Simulation summary

DFT (r2SCAN) gives ordered Sn0.5Ge0.5Se2 (space group P-42c, No. 112) a Hill-averaged shear modulus GH of 10.70 GPa, an E_VRH of 27.89 GPa, an elastic constant C11 of 38.36 GPa, an elastic constant C12 of 7.12 GPa and an elastic constant C13 of 24.01 GPa.
SevenNet-l3i5 (machine-learned potential) predicts that Sn2Ge3Si3 (space group Amm2) has a Hill-averaged shear modulus GH of 26.20 GPa, an E_VRH of 68.30 GPa, a νH of 0.303, a Vickers hardness (empirical model) of 3.956 GPa, a polycrystalline longitudinal sound velocity of 4.562 km/s and a transverse elastic wave velocity in the polycrystal of 2.424 km/s.
PET-OMat-S (machine-learned potential) gives PbZr2P (space group P63/mmc, No. 194) a Hill-averaged shear modulus GH of 30.21 GPa, an E_VRH of 81.78 GPa, an elastic constant C11 of 115.8 GPa, an elastic constant C12 of 80.91 GPa, an elastic constant C13 of 83.24 GPa and an elastic constant C33 of 112.0 GPa.
SevenNet-0 (machine-learned potential) predicts that ScOF (space group R-3m, No. 166) has a Hill-averaged shear modulus GH of 58.48 GPa, an E_VRH of 152.5 GPa, an elastic constant C11 of 231.7 GPa, an elastic constant C12 of 98.78 GPa, an elastic constant C13 of 104.0 GPa and an elastic constant C33 of 134.5 GPa.
Measurements on AlPO4 (α-quartz type, P3121) find a shear modulus of 33.02 GPa (298 K, Hill average from single-crystal constants, ultrasonic pulse), a Poisson's ratio of 0.09 (298 K, Hill average from single-crystal constants, ultrasonic pulse), a longitudinal speed of sound of 5.29 km/s (298 K, Hill average from single-crystal constants, ultrasonic pulse) and a transverse speed of sound of 3.55 km/s (298 K, Hill average from single-crystal constants, ultrasonic pulse). DFT-PBEsol gives AlPO4 (space group Cmcm, No. 63) a Hill-averaged shear modulus GH of 96.14 GPa, an E_VRH of 230.3 GPa, a νH of 0.198, a polycrystalline longitudinal sound velocity of 8.569 km/s and a transverse elastic wave velocity in the polycrystal of 5.258 km/s.
SevenNet-l3i5 (machine-learned potential) gives Ir6TaHf2Sc3 (space group Cmmm, No. 65) a Hill-averaged shear modulus GH of 31.37 GPa, an E_VRH of 88.51 GPa, a νH of 0.411, a polycrystalline longitudinal sound velocity of 3.768 km/s, a transverse elastic wave velocity in the polycrystal of 1.466 km/s and a Debye temperature derived from elastic moduli of 191.2 K.
DFT-PBEsol predicts that PuO (space group R-3m, No. 166) has a Hill-averaged shear modulus GH of 99.42 GPa, an E_VRH of 248.1 GPa, an elastic constant C11 of 296.2 GPa, an elastic constant C12 of 75.47 GPa, an elastic constant C13 of 124.3 GPa and an elastic constant C33 of 234.0 GPa.
PET-OMAD-S (machine-learned potential) gives YCa3Te4 (space group Cmmm, No. 65) a Hill-averaged shear modulus GH of 26.80 GPa, an E_VRH of 65.95 GPa, a νH of 0.231, a polycrystalline longitudinal sound velocity of 3.925 km/s, a transverse elastic wave velocity in the polycrystal of 2.322 km/s and a Debye temperature derived from elastic moduli of 246.3 K.
DFT (LDA) predicts that IrKCs2O6 (space group Fm-3m, No. 225) has a Hill-averaged shear modulus GH of 27.29 GPa, an E_VRH of 70.62 GPa, an elastic constant C11 of 121.4 GPa, an elastic constant C12 of 25.02 GPa and an elastic constant C44 of 18.29 GPa.
PET-OMat-S (machine-learned potential) predicts that ZnIr2Ge (space group Fm-3m) has a Hill-averaged shear modulus GH of 53.57 GPa, an E_VRH of 148.1 GPa, an elastic constant C11 of 263.3 GPa, an elastic constant C12 of 181.6 GPa, an elastic constant C44 of 64.23 GPa and a νH of 0.382.
DFT-PBEsol predicts that CuRbC2 (space group P4/mmm, No. 123) has a Hill-averaged shear modulus GH of 15.92 GPa, an E_VRH of 41.27 GPa, an elastic constant C11 of 28.32 GPa, an elastic constant C12 of 15.54 GPa and an elastic constant C13 of 0.52 GPa.
EAM (force field) predicts that Ni7PdPtCo3 (space group Fmmm, No. 69) has a Hill-averaged shear modulus GH of 67.91 GPa, an E_VRH of 181.7 GPa, a νH of 0.338, a polycrystalline longitudinal sound velocity of 5.091 km/s, a transverse elastic wave velocity in the polycrystal of 2.521 km/s and a Debye temperature derived from elastic moduli of 373.1 K.
MACE-MPA-0 (machine-learned potential) gives TiNbInC (space group P-3m1) (on the lattice of HfNbInC) a Hill-averaged shear modulus GH of 66.09 GPa, an E_VRH of 162.0 GPa, an elastic constant C11 of 202.7 GPa, an elastic constant C12 of 61.68 GPa, an elastic constant C13 of 41.31 GPa and an elastic constant C33 of 192.9 GPa.
SevenNet-0 (machine-learned potential) gives GaFe2C (space group P63/mmc, No. 194) (remark: not the ground state) a Hill-averaged shear modulus GH of 40.16 GPa, an E_VRH of 109.8 GPa, an elastic constant C11 of 210.7 GPa, an elastic constant C12 of 126.4 GPa, an elastic constant C13 of 98.42 GPa and an elastic constant C33 of 179.7 GPa.
PET-OMAD-S (machine-learned potential) predicts that CdIn2SrCl6 (space group R3, No. 146) (in the CaIn2CdCl6 lattice) has a Hill-averaged shear modulus GH of 4.11 GPa, an E_VRH of 11.78 GPa, an elastic constant C11 of 51.04 GPa, an elastic constant C12 of 45.16 GPa, an elastic constant C13 of 28.40 GPa and an elastic constant C33 of 23.48 GPa.
MACE-MPA-0 (machine-learned potential) predicts that Al15La3Ge5O37 (space group Cc, No. 9) has a Hill-averaged shear modulus GH of 52.20 GPa, an E_VRH of 136.8 GPa, a νH of 0.310, a polycrystalline longitudinal sound velocity of 6.420 km/s, a transverse elastic wave velocity in the polycrystal of 3.366 km/s and a Debye temperature derived from elastic moduli of 509.1 K.
MACE-MPA-0+D3(BJ) (machine-learned potential) predicts that Sc3SbSe2Te4 (space group Pm, No. 6) has a Hill-averaged shear modulus GH of 20.69 GPa, an E_VRH of 49.26 GPa, a νH of 0.191, a polycrystalline longitudinal sound velocity of 3.105 km/s, a transverse elastic wave velocity in the polycrystal of 1.919 km/s and a Debye temperature derived from elastic moduli of 209.2 K.
PET-OMAD-S (machine-learned potential) gives InHg2CuSe4 (space group Cm, No. 8) a Hill-averaged shear modulus GH of 16.04 GPa, an E_VRH of 43.62 GPa, a νH of 0.359, a polycrystalline longitudinal sound velocity of 3.215 km/s, a transverse elastic wave velocity in the polycrystal of 1.506 km/s and a Debye temperature derived from elastic moduli of 169.8 K.
r2SCAN+D3(BJ) predicts that C6H18B3Cl6N3Si3 (space group R3c, No. 161) has a Hill-averaged shear modulus GH of 4.98 GPa, an E_VRH of 12.74 GPa, an elastic constant C11 of 19.29 GPa, an elastic constant C12 of 7.47 GPa and an elastic constant C13 of 5.13 GPa.
DFT-PBEsol predicts that ordered TaNiAl0.5In0.5 (space group P-4m2, No. 115) (in the Ta2Pt2AlIn lattice) has a Hill-averaged shear modulus GH of 61.35 GPa, an E_VRH of 147.6 GPa, an elastic constant C11 of 165.8 GPa, an elastic constant C12 of 44.34 GPa, an elastic constant C13 of 39.48 GPa and an elastic constant C33 of 167.7 GPa.
SevenNet-l3i5 (machine-learned potential) gives Cd3Mg3TeS3Se2 (space group Cm) a Hill-averaged shear modulus GH of 15.89 GPa, an E_VRH of 42.74 GPa, a νH of 0.345, a polycrystalline longitudinal sound velocity of 4.109 km/s, a transverse elastic wave velocity in the polycrystal of 1.999 km/s and a Debye temperature derived from elastic moduli of 221.4 K.
DFT (r2SCAN) predicts that ordered Hg0.25Cd0.75Se0.5Te0.5 (space group P3m1, No. 156) has a Hill-averaged shear modulus GH of 13.85 GPa, an E_VRH of 37.70 GPa, an elastic constant C11 of 64.92 GPa, an elastic constant C12 of 38.20 GPa, an elastic constant C13 of 31.43 GPa and an elastic constant C33 of 73.63 GPa.
MACE-MPA-0 (machine-learned potential) gives Ni6Pd2Pt (space group C2/m, No. 12) a Hill-averaged shear modulus GH of 77.72 GPa, an E_VRH of 206.0 GPa, a νH of 0.325, a polycrystalline longitudinal sound velocity of 5.184 km/s, a transverse elastic wave velocity in the polycrystal of 2.638 km/s and a Debye temperature derived from elastic moduli of 378.7 K.
EAM (force field) gives Pt5Co2Fe (space group Cmmm, No. 65) a Hill-averaged shear modulus GH of 70.36 GPa, an E_VRH of 193.2 GPa, a νH of 0.373, a polycrystalline longitudinal sound velocity of 4.410 km/s, a transverse elastic wave velocity in the polycrystal of 1.987 km/s and a Debye temperature derived from elastic moduli of 281.0 K.
rev-vdW-DF2 gives H2Zn2O3 (space group P-3m1, No. 164) a Hill-averaged shear modulus GH of 29.43 GPa, an E_VRH of 77.17 GPa, an elastic constant C11 of 168.2 GPa, an elastic constant C12 of 80.33 GPa and an elastic constant C13 of 21.71 GPa.
PET-MAD-S 1.6 (machine-learned potential) gives K2CaTiSe4 (space group P2/m) a Hill-averaged shear modulus GH of 25.14 GPa, an E_VRH of 62.22 GPa, a νH of 0.238, a polycrystalline longitudinal sound velocity of 4.423 km/s, a transverse elastic wave velocity in the polycrystal of 2.594 km/s and a Debye temperature derived from elastic moduli of 286.2 K.
DFT-PBEsol gives CdSrS2O8 (space group R-3, No. 148) (in the SrMgS2O8 lattice) a Hill-averaged shear modulus GH of 37.13 GPa, an E_VRH of 97.82 GPa, an elastic constant C11 of 152.3 GPa, an elastic constant C12 of 74.88 GPa and an elastic constant C13 of 67.65 GPa.
MACE-MPA-0 (machine-learned potential) predicts that WCoAs2 (space group P63/mmc, No. 194) has a Hill-averaged shear modulus GH of 71.78 GPa, an E_VRH of 188.7 GPa, an elastic constant C11 of 211.1 GPa, an elastic constant C12 of 111.0 GPa, an elastic constant C13 of 159.3 GPa and an elastic constant C33 of 319.0 GPa.
SevenNet-0 (machine-learned potential) gives SrFeRuO6 (space group P-31m) a Hill-averaged shear modulus GH of 19.05 GPa, an E_VRH of 51.43 GPa, a maximum phonon frequency at Γ (simulation cell) of 547.5 cm⁻¹, an energy relative to the ordered P312 structure of 75.78 meV atom⁻¹, a νH of 0.349 and a polycrystalline longitudinal sound velocity of 4.236 km/s.
PET-OMat-S (machine-learned potential) predicts that ordered Ta0.5Nb0.5Re2Mo (space group P-4m2, No. 115) has a Hill-averaged shear modulus GH of 116.7 GPa, an E_VRH of 306.3 GPa, an elastic constant C11 of 428.1 GPa, an elastic constant C12 of 194.8 GPa, an elastic constant C13 of 193.6 GPa and an elastic constant C33 of 428.5 GPa.
MACE-MPA-0 (machine-learned potential) gives double perovskite WMnBa2O6 (space group Fm-3m, No. 225) (remark: not the ground state) a Hill-averaged shear modulus GH of 54.43 GPa, an E_VRH of 142.9 GPa, an elastic constant C11 of 184.1 GPa, an elastic constant C12 of 98.69 GPa, an elastic constant C44 of 64.00 GPa and a νH of 0.313.
hybrid DFT (HSE06) gives In3Pu (space group Pm-3m, No. 221) (remark: not the ground state; doubtful) a Hill-averaged shear modulus GH of 8.56 GPa, an E_VRH of 24.21 GPa, an elastic constant C11 of 92.68 GPa, an elastic constant C12 of 23.71 GPa, an elastic constant C44 of 1.50 GPa and a νH of 0.414.